HfSiSe (hafnium silicon selenide) [No. 129], r2SCAN-optimized geometry / r²SCAN / ballistic-limit conductance per cross-sectional area, current crossing the (001) plane 0.0771 ×10¹⁵ S/m² / ballistic-limit conductance per cross-sectional area, current crossing the (100) plane 0.303 ×10¹⁵ S/m² / ballistic-limit conductance per cross-sectional area, current crossing the (110) plane 0.275 ×10¹⁵ S/m² / ballistic-limit conductance per cross-sectional area, current crossing the (101) plane 0.287 ×10¹⁵ S/m² / ballistic-limit conductance per cross-sectional area, current crossing the (111) plane 0.267 ×10¹⁵ S/m²
alpha-LuAlB$_{4}$, r²SCAN meta-GGA geometry, axes labelled b, a, c from longest to shortest / r²SCAN / ballistic-limit conductance per cross-sectional area, current crossing the (111) plane 0.411 ×10¹⁵ S/m²
LaNi$_{4}$Si [No. 65], r²SCAN meta-GGA geometry, axes labelled b, a, c from longest to shortest / r2SCAN + spin-orbit coupling / ballistic-limit conductance per cross-sectional area, current crossing the (111) plane 0.580 ×10¹⁵ S/m²
LuRuGe [No. 62], r2SCAN-optimized geometry with lattice parameters b < a < c / LAK / ballistic-limit conductance per cross-sectional area, current crossing the (001) plane 0.491 ×10¹⁵ S/m² / ballistic-limit conductance per cross-sectional area, current crossing the (100) plane 0.345 ×10¹⁵ S/m² / ballistic-limit conductance per cross-sectional area, current crossing the (010) plane 0.624 ×10¹⁵ S/m² / ballistic-limit conductance per cross-sectional area, current crossing the (110) plane 0.563 ×10¹⁵ S/m² / ballistic-limit conductance per cross-sectional area, current crossing the (101) plane 0.433 ×10¹⁵ S/m² / ballistic-limit conductance per cross-sectional area, current crossing the (011) plane 0.608 ×10¹⁵ S/m²
C14 Laves phase Na2Ba [P63/mmc], r2SCAN structure / r2SCAN + spin-orbit coupling (remark: a lower, magnetic state may exist) / ballistic-limit conductance per cross-sectional area, current crossing the (0001) plane 0.138 ×10¹⁵ S/m² / ballistic-limit conductance per cross-sectional area, current crossing the (10$\bar{1}$0) plane 0.205 ×10¹⁵ S/m² / ballistic-limit conductance per cross-sectional area, current crossing the (11$\bar{2}$0) plane 0.211 ×10¹⁵ S/m² / ballistic-limit conductance per cross-sectional area, current crossing the (10$\bar{1}$1) plane 0.202 ×10¹⁵ S/m²
TiNiSi-type YPdAl, r2SCAN-optimized geometry with lattice parameters b < a < c / LAK / ballistic-limit conductance per cross-sectional area, current crossing the (111) plane 0.406 ×10¹⁵ S/m²
BaHg$_{2}$Tl$_{2}$ [No. 136], r2SCAN-optimized geometry / r²SCAN / ballistic-limit conductance per cross-sectional area, current crossing the (001) plane 0.287 ×10¹⁵ S/m² / ballistic-limit conductance per cross-sectional area, current crossing the (100) plane 0.201 ×10¹⁵ S/m² / ballistic-limit conductance per cross-sectional area, current crossing the (110) plane 0.204 ×10¹⁵ S/m² / ballistic-limit conductance per cross-sectional area, current crossing the (101) plane 0.281 ×10¹⁵ S/m² / ballistic-limit conductance per cross-sectional area, current crossing the (111) plane 0.272 ×10¹⁵ S/m²
LaPd [No. 63], structure optimized with r2SCAN, axes chosen so that b > c > a / PBEsol / ballistic-limit conductance per cross-sectional area, current crossing the (001) plane 0.714 ×10¹⁵ S/m² / ballistic-limit conductance per cross-sectional area, current crossing the (100) plane 0.539 ×10¹⁵ S/m² / ballistic-limit conductance per cross-sectional area, current crossing the (010) plane 0.495 ×10¹⁵ S/m² / ballistic-limit conductance per cross-sectional area, current crossing the (110) plane 0.551 ×10¹⁵ S/m² / ballistic-limit conductance per cross-sectional area, current crossing the (101) plane 0.661 ×10¹⁵ S/m² / ballistic-limit conductance per cross-sectional area, current crossing the (011) plane 0.680 ×10¹⁵ S/m²
LaIr$_{2}$As$_{2}$ [No. 129], r2SCAN-optimized geometry / LAK / ballistic-limit conductance per cross-sectional area, current crossing the (001) plane 0.257 ×10¹⁵ S/m² / ballistic-limit conductance per cross-sectional area, current crossing the (100) plane 0.396 ×10¹⁵ S/m² / ballistic-limit conductance per cross-sectional area, current crossing the (110) plane 0.376 ×10¹⁵ S/m² / ballistic-limit conductance per cross-sectional area, current crossing the (101) plane 0.390 ×10¹⁵ S/m² / ballistic-limit conductance per cross-sectional area, current crossing the (111) plane 0.374 ×10¹⁵ S/m²
Al2Y [Fd-3m] / r²SCAN (remark: not checked against measurements) / ballistic-limit conductance per cross-sectional area, current crossing the (001) plane 0.421 ×10¹⁵ S/m² / ballistic-limit conductance per cross-sectional area, current crossing the (110) plane 0.429 ×10¹⁵ S/m² / ballistic-limit conductance per cross-sectional area, current crossing the (111) plane 0.423 ×10¹⁵ S/m² / mean ballistic G/A, averaged over all planes 0.429 ×10¹⁵ S/m²
Ni2Zn3Ge [Fd-3m], r2SCAN structure / r²SCAN / ballistic-limit conductance per cross-sectional area, current crossing the (001) plane 0.560 ×10¹⁵ S/m² / ballistic-limit conductance per cross-sectional area, current crossing the (110) plane 0.571 ×10¹⁵ S/m² / ballistic-limit conductance per cross-sectional area, current crossing the (111) plane 0.564 ×10¹⁵ S/m²
michenerite (BiPdTe), r2SCAN-optimized geometry / r2SCAN + spin-orbit coupling (remark: without dispersion, so weakly bound layers or chains may lie too far apart) / ballistic-limit conductance per cross-sectional area, current crossing the (001) plane 0.348 ×10¹⁵ S/m² / ballistic-limit conductance per cross-sectional area, current crossing the (110) plane 0.323 ×10¹⁵ S/m² / ballistic-limit conductance per cross-sectional area, current crossing the (111) plane 0.325 ×10¹⁵ S/m²
La$_{3}$Ni$_{2}$B$_{2}$N$_{3}$ [No. 139], r2SCAN-optimized geometry / HSE06 / ballistic-limit conductance per cross-sectional area, current crossing the (001) plane 0.279 ×10¹⁵ S/m² / ballistic-limit conductance per cross-sectional area, current crossing the (100) plane 0.592 ×10¹⁵ S/m² / ballistic-limit conductance per cross-sectional area, current crossing the (110) plane 0.569 ×10¹⁵ S/m² / ballistic-limit conductance per cross-sectional area, current crossing the (101) plane 0.583 ×10¹⁵ S/m² / ballistic-limit conductance per cross-sectional area, current crossing the (111) plane 0.565 ×10¹⁵ S/m²
CuPtAsS$_{2}$ [No. 36], structure optimized with r2SCAN, axes chosen so that b > c > a / r2SCAN + spin-orbit coupling (remark: its Fermi surface is small, so slight doping could change this greatly; it has a gap, or nearly one, in some functional, so may be no metal) / ballistic-limit conductance per cross-sectional area, current crossing the (001) plane 0.0146 ×10¹⁵ S/m² / ballistic-limit conductance per cross-sectional area, current crossing the (100) plane 0.0179 ×10¹⁵ S/m² / ballistic-limit conductance per cross-sectional area, current crossing the (010) plane 0.0129 ×10¹⁵ S/m² / ballistic-limit conductance per cross-sectional area, current crossing the (110) plane 0.0178 ×10¹⁵ S/m² / ballistic-limit conductance per cross-sectional area, current crossing the (101) plane 0.0171 ×10¹⁵ S/m² / ballistic-limit conductance per cross-sectional area, current crossing the (011) plane 0.0145 ×10¹⁵ S/m²
Ca$_{2}$Pt$_{2}$Cd [No. 71], structure optimized with r2SCAN, axes chosen so that c > b > a / r²SCAN / ballistic-limit conductance per cross-sectional area, current crossing the (111) plane 0.557 ×10¹⁵ S/m²
YAgSi [No. 189], r2SCAN-optimized geometry / PBEsol / ballistic-limit conductance per cross-sectional area, current crossing the (0001) plane 0.126 ×10¹⁵ S/m² / ballistic-limit conductance per cross-sectional area, current crossing the (10$\bar{1}$0) plane 0.0785 ×10¹⁵ S/m² / ballistic-limit conductance per cross-sectional area, current crossing the (11$\bar{2}$0) plane 0.0770 ×10¹⁵ S/m² / ballistic-limit conductance per cross-sectional area, current crossing the (10$\bar{1}$1) plane 0.117 ×10¹⁵ S/m²
CsCl-type LiAg [Pm-3m] / LAK (remark: not checked against measurements) / ballistic-limit conductance per cross-sectional area, current crossing the (001) plane 0.787 ×10¹⁵ S/m² / ballistic-limit conductance per cross-sectional area, current crossing the (110) plane 0.760 ×10¹⁵ S/m² / ballistic-limit conductance per cross-sectional area, current crossing the (111) plane 0.822 ×10¹⁵ S/m² / mean ballistic G/A, averaged over all planes 0.788 ×10¹⁵ S/m²
CaPt2 [P63/mmc], r2SCAN structure / r2SCAN + spin-orbit coupling / ballistic-limit conductance per cross-sectional area, current crossing the (0001) plane 0.250 ×10¹⁵ S/m² / ballistic-limit conductance per cross-sectional area, current crossing the (10$\bar{1}$0) plane 0.309 ×10¹⁵ S/m² / ballistic-limit conductance per cross-sectional area, current crossing the (11$\bar{2}$0) plane 0.315 ×10¹⁵ S/m² / ballistic-limit conductance per cross-sectional area, current crossing the (10$\bar{1}$1) plane 0.307 ×10¹⁵ S/m²
ZrRuAs [P-62m], r2SCAN structure / LAK / ballistic-limit conductance per cross-sectional area, current crossing the (0001) plane 0.705 ×10¹⁵ S/m² / ballistic-limit conductance per cross-sectional area, current crossing the (10$\bar{1}$0) plane 0.280 ×10¹⁵ S/m² / ballistic-limit conductance per cross-sectional area, current crossing the (11$\bar{2}$0) plane 0.278 ×10¹⁵ S/m² / ballistic-limit conductance per cross-sectional area, current crossing the (10$\bar{1}$1) plane 0.616 ×10¹⁵ S/m²
K$_{2}$Cu$_{5}$Te$_{5}$ [No. 63], structure optimized with r2SCAN, axes chosen so that c > b > a / HSE06 (remark: without dispersion, so weakly bound layers or chains may lie too far apart) / ballistic-limit conductance per cross-sectional area, current crossing the (111) plane 0.261 ×10¹⁵ S/m²
YAu$_{3}$ [No. 59], structure optimized with r2SCAN, axes chosen so that b > c > a / r2SCAN + spin-orbit coupling / ballistic-limit conductance per cross-sectional area, current crossing the (111) plane 0.445 ×10¹⁵ S/m²
Mo2NiB2 [Immm], r2SCAN structure, axes a < b < c / LAK / ballistic-limit conductance per cross-sectional area, current crossing the (001) plane 0.430 ×10¹⁵ S/m² / ballistic-limit conductance per cross-sectional area, current crossing the (100) plane 0.433 ×10¹⁵ S/m² / ballistic-limit conductance per cross-sectional area, current crossing the (010) plane 0.449 ×10¹⁵ S/m² / ballistic-limit conductance per cross-sectional area, current crossing the (110) plane 0.451 ×10¹⁵ S/m² / ballistic-limit conductance per cross-sectional area, current crossing the (101) plane 0.431 ×10¹⁵ S/m² / ballistic-limit conductance per cross-sectional area, current crossing the (011) plane 0.446 ×10¹⁵ S/m²
YGaI [No. 164], r2SCAN-optimized geometry / HSE06 (remark: without dispersion, so weakly bound layers or chains may lie too far apart; its Fermi surface is small, so slight doping could change this greatly) / ballistic-limit conductance per cross-sectional area, current crossing the (0001) plane 0.0208 ×10¹⁵ S/m² / ballistic-limit conductance per cross-sectional area, current crossing the (10$\bar{1}$0) plane 0.0533 ×10¹⁵ S/m² / ballistic-limit conductance per cross-sectional area, current crossing the (11$\bar{2}$0) plane 0.0530 ×10¹⁵ S/m² / ballistic-limit conductance per cross-sectional area, current crossing the (10$\bar{1}$1) plane 0.0523 ×10¹⁵ S/m²
SrSn [Cmcm], r2SCAN structure, axes c < a < b / HSE06 / ballistic-limit conductance per cross-sectional area, current crossing the (001) plane 0.220 ×10¹⁵ S/m² / ballistic-limit conductance per cross-sectional area, current crossing the (100) plane 0.171 ×10¹⁵ S/m² / ballistic-limit conductance per cross-sectional area, current crossing the (010) plane 0.112 ×10¹⁵ S/m² / ballistic-limit conductance per cross-sectional area, current crossing the (110) plane 0.170 ×10¹⁵ S/m² / ballistic-limit conductance per cross-sectional area, current crossing the (101) plane 0.206 ×10¹⁵ S/m² / ballistic-limit conductance per cross-sectional area, current crossing the (011) plane 0.210 ×10¹⁵ S/m²